Computed values

r2SCAN gives KNa2I3O9 (P3c1, No. 158) a ρ_calc of 4.07 g/cc, an energy relative to competing phases of 26 meV/atom and a crystal binding energy relative to isolated atoms of 3.10 eV/atom. r2SCAN gives Co4YCaB4 (P4/mmm, No. 123) a ρ_calc of 5.61 g/cc, an energy relative to competing phases of 3 meV/atom, a crystal binding energy relative to isolated atoms of 5.42 eV/atom and a D(EF) of 0.32 per eV per atom. r2SCAN predicts that InRh3H (Pm-3m, No. 221) has a ρ_calc of 11.28 g/cc, an energy relative to competing phases of -19 meV/atom, a crystal binding energy relative to isolated atoms of 4.44 eV/atom and a D(EF) of 0.71 per eV per atom. r2SCAN predicts that 2H-TaNaS2 has a ρ_calc of 6.30 g/cc, an energy relative to competing phases of -35 meV/atom and a crystal binding energy relative to isolated atoms of 5.11 eV/atom. r2SCAN predicts that ScBeSi (P63/mmc) has a ρ_calc of 3.01 g/cc and a D(EF) of 0.41 per eV per atom. r2SCAN predicts that Sn4ZnRu (I4/mcm, No. 140) has a ρ_calc of 8.48 g/cc, an energy relative to competing phases of 32 meV/atom, a crystal binding energy relative to isolated atoms of 3.54 eV/atom and a D(EF) of 0.24 per eV per atom. r2SCAN predicts that Ta3Rb4SbO12 (C2, No. 5) has a ρ_calc of 5.97 g/cc, an energy relative to competing phases of 1 meV/atom and a crystal binding energy relative to isolated atoms of 5.75 eV/atom. r²SCAN+D4 predicts that NbVO5 (Pmn21) has a ρ_calc of 4.08 g/cc and an energy relative to competing phases of 63 meV/atom. r²SCAN+rVV10 gives Bi4Pb3Ba (P4/mmm, No. 123) a ρ_calc of 10.26 g/cc, an energy relative to competing phases of 88 meV/atom, a crystal binding energy relative to isolated atoms of 2.93 eV/atom and a D(EF) of 0.58 per eV per atom. PBE gives BiCd6Sr (P4/mmm, No. 123) a ρ_calc of 7.77 g/cc, an energy relative to competing phases of 66 meV/atom, a crystal binding energy relative to isolated atoms of 1.25 eV/atom and a D(EF) of 0.40 per eV per atom. r2SCAN predicts that alpha-strontium orthophosphate has a ρ_calc of 4.52 g/cc, an energy relative to competing phases of -48 meV/atom and a crystal binding energy relative to isolated atoms of 5.85 eV/atom. Experiment gives Sr3(PO4)2 (R-3m) a density of 4.53 g/cm³ (trigonal). r2SCAN predicts that Re3B4C (P63/mmc, No. 194) has a ρ_calc of 13.74 g/cc, an energy relative to competing phases of 122 meV/atom, a crystal binding energy relative to isolated atoms of 7.11 eV/atom and a D(EF) of 0.18 per eV per atom. r²SCAN+rVV10 predicts that MgCa4Li5As5 (R3m, No. 160) has a ρ_calc of 3.25 g/cc, an energy relative to competing phases of 20 meV/atom and a crystal binding energy relative to isolated atoms of 3.42 eV/atom. r2SCAN gives LaIrC2 (Amm2) a ρ_calc of 9.70 g/cc, a crystal binding energy relative to isolated atoms of 6.96 eV/atom and a D(EF) of 0.17 per eV per atom. r²SCAN+rVV10 gives CuBaSi (P63/mmc, No. 194) a ρ_calc of 5.12 g/cc, an energy relative to competing phases of 69 meV/atom, a crystal binding energy relative to isolated atoms of 4.03 eV/atom and a D(EF) of 0.67 per eV per atom. r2SCAN gives Zn3Na2SiAs4 (Pm, No. 6) a ρ_calc of 4.47 g/cc, an energy relative to competing phases of 40 meV/atom, a crystal binding energy relative to isolated atoms of 2.67 eV/atom and a D(EF) of 0.05 per eV per atom. r2SCAN gives YSnTe (P4/nmm) a ρ_calc of 6.55 g/cc, a crystal binding energy relative to isolated atoms of 4.33 eV/atom and a D(EF) of 0.442 per eV per atom. r²SCAN+rVV10 gives Ba2P7Cl (P21/m, No. 11) a ρ_calc of 3.47 g/cc, an energy relative to competing phases of -12 meV/atom and a crystal binding energy relative to isolated atoms of 4.06 eV/atom. r2SCAN predicts that Zn2ZrLu (Fm-3m, No. 225) has a ρ_calc of 8.47 g/cc, an energy relative to competing phases of 57 meV/atom, a crystal binding energy relative to isolated atoms of 3.53 eV/atom and a D(EF) of 0.74 per eV per atom. r2SCAN predicts that In2CdY (P4/mmm, No. 123) has a ρ_calc of 7.47 g/cc, an energy relative to competing phases of -11 meV/atom, a crystal binding energy relative to isolated atoms of 3.00 eV/atom and a D(EF) of 0.31 per eV per atom. r²SCAN+U gives FeNi4O5 (I4/m, No. 87) a ρ_calc of 6.58 g/cc and an energy relative to competing phases of 33 meV/atom. r2SCAN gives MgO (Fm-3m) a ρ_calc of 3.58 g/cc and an energy relative to competing phases of -1559 meV/atom. Measurements on it find a density of 3.58 g/cm³ (Irtran 5). r2SCAN gives Be2Ir (I4/mmm, No. 139) a ρ_calc of 11.58 g/cc, an energy relative to competing phases of 46 meV/atom, a crystal binding energy relative to isolated atoms of 5.47 eV/atom and a D(EF) of 0.19 per eV per atom. r2SCAN predicts that Al6Li5H4 (R-3m, No. 166) has a ρ_calc of 1.88 g/cc, an energy relative to competing phases of 35 meV/atom, a crystal binding energy relative to isolated atoms of 2.83 eV/atom and a D(EF) of 0.16 per eV per atom.